Compound & Space group & Case & Functional & Remark & Result \\
\hline
Sc6NbO12 & R-3 & - & r2SCAN & without LO-TO splitting & highest zone-center phonon 757 cm-1 \\
BaAl2Te4 & P4/nbm & - & r²SCAN + SOC & - & undoped Seebeck coefficient with scattering by density of states (900 K) -939 μV/K \\
BaGa$_{2}$(P$_{2}$O$_{7}$)$_{2}$ & P$\bar{1}$ & electron transport & r²SCAN + SOC & - & highest power factor over relaxation time (300 K) 3.0 ×10¹⁰ W/(m K² s); highest power factor over relaxation time (600 K) 8.2 ×10¹⁰ W/(m K² s); highest power factor over relaxation time (900 K) 15 ×10¹⁰ W/(m K² s) \\
NaHoNiWO$_{6}$ & P2$_{1}$ & - & r²SCAN+U & 4f levels left out & spontaneous polarisation 20.5 μC/cm²; switching barrier upper bound 40.7 meV/atom; polar well depth upper bound 40.7 meV/atom; ideal switching field upper bound 43.5 MV/cm; non-polar reference's energy above the crystal 40.7 meV/atom \\
Cs$_{2}$Ni$_{3}$Se$_{4}$ & Fmmm & - & r²SCAN + SOC & The undoped crystal's own electrons and holes change the coefficient by 10 μV/K or more up to 10¹⁸ per cm³ at 600 K and up to 10¹⁹ at 900 K, and the second set's often at heavier doping and lower temperature too. Those values, of which some even have their sign reversed, hang on the gap, and on giving electrons and holes the same relaxation time. r2SCAN usually makes a gap too narrow. HSE06 gives these bands a gap of 1.93 eV & undoped conductivity over relaxation time (600 K) 0.0049 ×10¹⁸ per Ω m s; undoped conductivity over relaxation time (900 K) 0.11 ×10¹⁸ per Ω m s \\
cubic perovskite RbUO$_{3}$ & - & at T = 300 K & r²SCAN+U & - & median free path (heat carriers) 15 nm; median speed (heat carriers) 2.7 km/s; median lifetime (heat carriers) 5.6 ps \\
Zn$_{2}$P$_{2}$S$_{7}$ & C2 & - & r2SCAN & signs depend on the cell's orientation & piezoelectric stress coefficient (e14) 0.04 C/m²; piezoelectric stress coefficient (e16) -0.15 C/m²; piezoelectric stress coefficient (e21) 0.05 C/m²; piezoelectric stress coefficient (e22) 0.06 C/m²; piezoelectric stress coefficient (e23) 0.10 C/m²; piezoelectric stress coefficient (e25) 0.00 C/m² \\
Y4C7 & P21/c & at 300 K & r2SCAN & - & cubic forces at classical thermal displacements percent of harmonic 15; four phonon percent of heat carrying phonons scattering 6; tunnelling percent of conductivity 6 \\
gadolinium stannate & Fd$\bar{3}$m & at T = 300 K & r2SCAN & - & cubic forces at classical thermal displacements percent of harmonic 14; four phonon percent of heat carrying phonons scattering 11; tunnelling percent of conductivity 11 \\
YRh2Si2 & I4/mmm & - & r2SCAN & - & rms displacement along one axis at 298 K (Y) 0.072 Å; rms displacement along one axis at 298 K (Rh) 0.059 Å; rms displacement along one axis at 298 K (Si) 0.065 Å \\
orthorhombic palladium disulfide & Pbca & p-type carriers & r²SCAN + SOC & The undoped crystal's own electrons and holes change the coefficient by 10 μV/K or more up to 10¹⁹ per cm³ at 300 K, up to 10²⁰ at 600 K and up to 10²⁰ at 900 K, and the second set's often at heavier doping and lower temperature too. Those values, of which some even have their sign reversed, hang on the gap, and on giving electrons and holes the same relaxation time. r2SCAN usually makes a gap too narrow. HSE06 gives these bands a gap of 0.86 eV & Seebeck coefficient at 900 K (doping 1e+18 per cm³) -21 μV/K; Seebeck coefficient at 900 K (doping 1e+19 per cm³) -14 μV/K; Seebeck coefficient at 900 K (doping 1e+20 per cm³) 51 μV/K; Seebeck coefficient at 900 K (doping 1e+21 per cm³) 75 μV/K \\
MnVS$_{3}$ & P2$_{1}$/m & - & r2SCAN & without LO-TO splitting & highest zone-center phonon 394 cm-1 \\